[r2SCAN ΔSCF on r2SCAN+rVV10 geometries] hydroxylated monoclinic ZrO2(-111), with 4.5 bridging OH per nm², surface Zr atom (bonded to 6 O, and to N of the adsorbate; 1.8 Å below the adsorbate-free surface's top heavy atom) beside intact adsorbed aniline, coverage 0.75 per nm² (remark: its lab check passed, but had no case like this; a bond of the surface opens; less sure for a transition metal in a compound): binding energy offset of the zirconium 3d5/2 photoemission peak from the substrate's own peak = -0.04 eV, initial-state Zr 3d5/2 chemical shift referenced to the substrate signal = -0.04 eV, final-state relaxation term in BE(Zr 3d5/2) − BE(substrate Zr 3d5/2) = 0.00 eV